- NiMoO3 (P-1): r²SCAN largest atomic moment 1.55 μB, magnetisation 0.00 T, lead of parallel spins over the best other order -27 meV per magnetic atom